Mn3Rh (Immm); r2SCAN; CIELAB lightness L*: 80; CIELAB a*: 0.00; CIELAB b*: 3; CIELAB chroma C*: 3
NbFe (Pm3̄m); r2SCAN; CIELAB lightness L*: 77; CIELAB a*: 0.00; CIELAB b*: -2; CIELAB chroma C*: 2
ScCuGa5 (P4/mmm); r2SCAN; CIELAB lightness L*: 85; CIELAB a*: -1; CIELAB b*: -1; CIELAB chroma C*: 1
MgZr₂Cu (P4mm); r2SCAN; CIELAB lightness L*: 83; CIELAB a*: 1; CIELAB b*: 2; CIELAB chroma C*: 2
Sr6In2O (Fm-3m); r2SCAN; CIELAB lightness L*: 73; CIELAB a*: 5; CIELAB b*: -3; CIELAB chroma C*: 6
TmPd₂Ge (Pnma); r2SCAN; CIELAB lightness L*: 78; CIELAB a*: -1; CIELAB b*: 5; CIELAB chroma C*: 5
Y₄NiAg₃ (P4/mmm); r2SCAN; CIELAB lightness L*: 71; CIELAB a*: 5; CIELAB b*: 7; CIELAB chroma C*: 9
LaCo₅P₂ (Immm); r2SCAN; CIELAB lightness L*: 79; CIELAB a*: 0.00; CIELAB b*: 5; CIELAB chroma C*: 5
Sr₂MgGa₂ (C2/m); r2SCAN; CIELAB lightness L*: 77; CIELAB a*: 2; CIELAB b*: 0.00; CIELAB chroma C*: 2
TaIrZn (Cmcm); r2SCAN; CIELAB lightness L*: 74; CIELAB a*: 2; CIELAB b*: 1; CIELAB chroma C*: 2
MgTiNiCu (F-43m); r2SCAN; CIELAB lightness L*: 79; CIELAB a*: -7; CIELAB b*: 11; CIELAB chroma C*: 13
Au₄Ga₃Sn₃ (P3m1); r2SCAN; CIELAB lightness L*: 90; CIELAB a*: 0.00; CIELAB b*: 0.00; CIELAB chroma C*: 1
Cu2Ag3Au4 (C2/m); r2SCAN; CIELAB lightness L*: 87; CIELAB a*: 4; CIELAB b*: 16; CIELAB chroma C*: 17
TaBe₃ (R3̄m); r2SCAN; CIELAB lightness L*: 76; CIELAB a*: 3; CIELAB b*: 3; CIELAB chroma C*: 4
Ba₃ScIn₄ (P4/mmm); r2SCAN; CIELAB lightness L*: 78; CIELAB a*: 3; CIELAB b*: 6; CIELAB chroma C*: 7
Bi2Te (I41/amd); r2SCAN+rVV10; CIELAB lightness L*: 82; CIELAB a*: 1; CIELAB b*: 1; CIELAB chroma C*: 2